First-principles data

Ti5TaIr2 in P-4m2, ruthenium incorporated on the iridium sublattice, 1 of 8 replaced / HSE06 / substitutional energy: 1.3 eV
ordered Sc0.5In0.5N in Pmc2_1, zirconium incorporated on the scandium sublattice, 1 of 8 replaced / r2SCAN+D3(BJ) (remark: doubtful) / substitutional energy: 0.9 eV
BaCaMgAu2 in I-4m2, cadmium incorporated on the magnesium sublattice, 1 of 5 replaced / r2SCAN+SOC (remark: doubtful: it includes the strain energy of another functional's geometry) / substitutional energy: -0.1 eV
Ag2CdGeS4 in Pna21, Pb substituting for Ge, 1 in 4 / r2SCAN+rVV10 / substitutional energy: 1.1 eV
super-Cmcm InSb, hafnium incorporated on the indium sublattice (site 1 of 2), 1 of 12 replaced / PET-OMAD-S (machine-learned potential) / substitutional energy: -0.1 eV
Ge2Si3C3 in Pm, nitrogen incorporated on the carbon sublattice (site 1 of 3), 1 of 12 replaced / LDA (remark: doubtful: it includes the strain energy of another functional's geometry) / substitutional energy: -0.4 eV
Mg2PdO4 in Cmmm, copper incorporated on the palladium sublattice, 1 of 4 replaced / r2SCAN+rVV10 / substitutional energy: 0.6 eV
Mg2Ir5GaB2 in P4/mbm, cobalt incorporated on the iridium sublattice (4-fold site), 1 of 20 replaced / SevenNet-0 (machine-learned potential) / substitutional energy: 0.1 eV
Ca2Ta2O7 in Fd-3m, bismuth incorporated on the calcium sublattice, 1 of 8 replaced / rev-vdW-DF2 (remark: doubtful: it includes the strain energy of another functional's geometry) / substitutional energy: 5.7 eV
Zn3SSe2 in Cc, arsenic incorporated on the sulfur sublattice, 1 of 6 replaced / r²SCAN / substitutional energy: 2.6 eV
CdHg2STe2 in Imm2, gallium incorporated on the mercury sublattice (next to 4 Te), 1 of 10 replaced / HSE06 (remark: doubtful: it includes the strain energy of another functional's geometry) / substitutional energy: 0.2 eV
TaMo3S6Se2 in P-6m2, iodine incorporated on the selenium sublattice, 1 of 8 replaced / r2SCAN+D3(BJ)+SOC (remark: doubtful: it includes the strain energy of another functional's geometry) / substitutional energy: 0.5 eV
In2Al5P3As4 in R3m, antimony incorporated on the arsenic sublattice (site 3 of 4), 1 of 12 replaced / r²SCAN / substitutional energy: 0.8 eV
Cu2In2S3Te in C2, Ag substituting for Cu, 1 in 8 / r²SCAN / substitutional energy: 0.2 eV
WMo2S3Se3 in P3m1, V substituting for Mo (next to 3 S and 3 Se), 1 in 8 / r2SCAN+D3(BJ) / substitutional energy: 0.0 eV
CuAl2-type Ta2Ni, magnesium incorporated on the tantalum sublattice, 1 of 16 replaced / PET-MAD-S 1.6 (machine-learned potential) / substitutional energy: 1.1 eV